{"compound": "In-Ga-Zn oxide (amorphous, 2:1:2 metal atomic ratio)", "system": "O atom (bonded to 3 In; 3.74 Å from the defect) at an O vacancy (charge +2; the missing O was bonded to 2 In and 2 Zn; nearest metals Zn at 1.8 Å, In at 2.3 Å, Zn at 2.9 Å, In at 2.9 Å and Zn at 3.2 Å)", "method": "DFT-r2SCAN", "remark": "not checked against measurements; a learned potential made the glass; without the cell's charged background, about 0.2 eV higher per unit of positive charge; with the core hole its sign may differ", "O 1s binding energy shift without final-state effects, relative to the O average in the defect-free film [eV]": -0.46, "defect-induced initial-state shift in the O 1s binding energy of the same atom [eV]": 0.00}
{"compound": "BN", "space_group": "F-43m", "system": "Sb_N at the ISF on the (111) plane, in the q = 0 charge state", "method": "DFT-r2SCAN", "antimony Bader net charge at the nearest site to the fault plane [e]": 0.53, "shortest interatomic distance from Sb at the site adjacent to the fault plane (closest site) [Å]": 1.93, "Bader charge of Sb far from the fault [e]": 0.54, "nearest-neighbor distance of Sb far from the fault [Å]": 1.923, "relaxation volume at a bulk-like site far from the fault plane [Å³]": 20.2}
{"compound": "Mo(110) surface under thermal ALD of Mo with Mo(CH2CHCHCH2)3, O2 and H2 supplied in turn", "system": "doses: 10 Pa for 2 s then 100 Pa for 10 s then 100 Pa for 10 s, with 5 s purges", "method": "a mean-field microkinetic model on rev-vdW-DF2 (worse than guessing on published processes)", "remark": "this model missed its lab check; depends on steps whose barriers are unknown; the precursor already loosens a ligand as it lands; the model has no sink for the precursor's carbon, so any that stays limits growth; saturation is unsure, as dense layers rebuild the surface; self-limited growth", "net growth per cycle of molybdenum at a deposition temperature of 400 °C [atoms/nm²]": 1.6}
{"compound": "otherwise H-covered 4H-SiC(11-20)", "system": "reaction C2H4(g) → C2H4* (addition to dangling bonds; one C atom bonds to the bare site) at a bare Si atom, a neighbouring C bears H, 1.07 nm² cell", "method": "rev-vdW-DF2//r²SCAN+rVV10", "remark": "not checked against measurements", "reaction energy from separated reactants to product [eV]": -0.85}
{"compound": "In-Ga-Zn oxide (amorphous, 1:2:1 metal atomic ratio)", "system": "O atom (neighbours Ga at 1.89 Å (which has 4 O), Zn at 1.99 Å (4 O), Ga at 1.99 Å (4 O), In at 2.29 Å (5 O); 2.43 Å from the defect) at interstitial H (charge -1; as H on metal; nearest metals Ga at 1.7 Å, In at 2.1 Å, In at 2.4 Å, Zn at 2.8 Å and In at 3.0 Å)", "method": "LAK on r²SCAN geometries", "remark": "such values missed their lab check; a learned potential made the glass; usually not the lowest form at this charge; includes a lasting rearrangement of the glass", "¹⁷O quadrupolar coupling constant C_Q [MHz]": -2.81, "asymmetry ηQ of the quadrupole coupling tensor": 0.49}
{"compound": "amorphous HfO2 surface with an OH density of 6.7 nm⁻²", "system": "reaction MeSH → SMe* + H* (by S-H scission; MeSH = methanethiol), 10 Pa gas pressure, 1.19 nm² cell", "method": "transition-state theory on r²SCAN+rVV10", "remark": "this method missed its lab check on sticking probabilities; one patch of a glass that a learned potential made; other bonds change too; the product can fall back, so it assumes a further step that takes 1 s; with estimated vibrations", "log10 of the net rate per site in s⁻¹ at 150 °C, ignoring competing reactions": -3.9, "log10 of the net rate per site in s⁻¹ at 250 °C, ignoring competing reactions": -5.5, "log10 of the net rate per site in s⁻¹ at 350 °C, ignoring competing reactions": -6.6, "log10 of the net rate per site in s⁻¹ at 450 °C, ignoring competing reactions": -7.3}
{"compound": "gaseous SnH(SiH3)", "system": "name: hydrido(silyl)tin", "method": "binary-encounter-Bethe (BEB) theory on Hartree-Fock orbitals with an ωB97M-V threshold", "remark": "not checked against measurements", "Maxwell-averaged electron ionisation rate coefficient ⟨σv⟩ at Te = 2 eV [m³/s]": 7.7e-16, "Maxwell-averaged electron ionisation rate coefficient ⟨σv⟩ at Te = 3 eV [m³/s]": 4.7e-15, "Maxwell-averaged electron ionisation rate coefficient ⟨σv⟩ at Te = 5 eV [m³/s]": 2.3e-14, "Maxwell-averaged electron ionisation rate coefficient ⟨σv⟩ at Te = 10 eV [m³/s]": 9.4e-14}
{"compound": "gaseous Mo(EtCp)2H", "system": "name: bis(ethylcyclopentadienyl)hydridomolybdenum", "method": "ωB97M-V//ωB97X-D3(BJ)", "remark": "not checked against measurements; a ground state's spin is unsure", "adiabatic ionisation potential (AIP) [eV]": 5.81}
{"compound": "(10-14)[1-210] symmetric tilt grain boundary in hcp Re", "method": "DFT-PBEsol", "remark": "not checked against measurements", "work of separation [J/m^2]": 5.82}
{"compound": "gaseous Htriaz", "system": "name: 1,3-diisopropyltriazene", "method": "binary-encounter-Bethe (BEB) theory on Hartree-Fock orbitals with an ωB97M-V threshold", "peak electron-impact TICS [Å²]": 21.2}
{"compound": "pristine surface of amorphous InGaZnO4", "system": "C atom (bonded to 3 H and Al; one of 2 alike) of intact adsorbed AlMe2Cl, adsorbed at a surface density of 0.86 × 10¹⁴ per cm²", "method": "r²SCAN+rVV10", "remark": "one small patch, and a learned potential made the glass; at best metastable, as a reacted form is lower", "interatomic distance between bonded C and H atoms [Å]": 1.09, "interatomic distance between bonded C and Al atoms [Å]": 1.94, "vertical position with respect to the top non-H surface atom prior to adsorption [Å]": 2.5}
{"compound": "amorphous In-Ga-Zn oxide (In:Ga:Zn = 2:1:3)", "system": "Zn atom (neighbours O at 1.94, 1.95, 1.97 and 2.06 Å; nearest metal In at 3.06 Å; 2.56 Å from the defect) at an O vacancy holding one H (charge 0; as H on metal; the missing O was bonded to 2 In, 1 Ga and 1 Zn; nearest metals In at 1.7 Å, In at 1.8 Å, Ga at 2.5 Å, Zn at 2.6 Å and Zn at 3.2 Å)", "method": "LAK on r²SCAN geometries", "remark": "a learned potential made the glass; this form is never the stable one in HSE06", "atomic s spin population ρs in the PAW sphere [electrons]": -0.002, "p-projected spin density integrated over the atomic PAW sphere [electrons]": -0.002, "d-projected spin population within the atomic PAW sphere [electrons]": 0.005}
{"compound": "adsorbate-free Si(100) with buckled Si-Si dimers in a p(2×2) arrangement", "system": "O atom (bonded to C; one of 2 alike) of intact adsorbed CoCp(CO)2, adsorbed at a surface density of 0.85 × 10¹⁴ per cm²", "method": "r²SCAN ΔSCF on r²SCAN+rVV10 geometries", "remark": "its lab check passed, but had no case like this; partly dissociated, with a bond stretched by over 18%; less sure, as electrons probably drifted into a level that the hole pulls down", "binding energy Eb of the oxygen 1s level with respect to the vacuum level of the surface without adsorbates (calibrated to one measured line) [eV]": 538.49}
{"compound": "rhombohedral YOF", "space_group": "R-3m", "system": "hafnium at the yttrium position (HfY)", "method": "DFT-HSE06", "remark": "spin-orbit coupling matters here, and is left out; less sure for a partly filled d or f shell; a charge may not be stable; the host's gap may be too narrow; this method missed its lab check", "transition level ε(1+/0) measured from the VBM [eV]": 5.86, "transition level ε(1+/0) measured down from the CBM [eV]": 0.77}
{"compound": "In-Ga-Zn oxide (amorphous, 2:1:1 metal atomic ratio)", "system": "O atom (of a hydroxyl; neighbours Zn at 2.01 Å (which has 4 O), In at 2.29 Å (6 O), In at 2.40 Å (5 O); H at 0.993 Å; 0.99 Å from the defect) at interstitial H (charge +1; as a hydroxyl; nearest metals Zn at 2.3 Å, Zn at 2.3 Å, In at 2.6 Å, Ga at 2.8 Å and In at 3.0 Å)", "method": "r²SCAN with a full core hole", "remark": "such values missed their lab check; a learned potential made the glass", "O K-edge absorption onset shift relative to the same atom without the defect [eV]": 1.69, "shift in the center of gravity of the O K-edge absorption relative to the same atom without the defect [eV]": 1.25}
{"compound": "clean Rh(111)", "system": "reaction N2H4 → NH2* + NH2* (dissociative adsorption), in-plane supercell area 0.99 nm²", "method": "transition-state theory on r²SCAN+rVV10", "remark": "this method missed its lab check on barriers; r2SCAN+rVV10's magnetism here may be an artefact", "log₁₀ of the first-order rate constant for reaction from the adsorbed state, in s⁻¹, at 100 °C": 7.6, "log₁₀ of the first-order rate constant for reaction from the adsorbed state, in s⁻¹, at 200 °C": 8.7, "log₁₀ of the first-order rate constant for reaction from the adsorbed state, in s⁻¹, at 300 °C": 9.5, "log₁₀ of the first-order rate constant for reaction from the adsorbed state, in s⁻¹, at 400 °C": 10.0}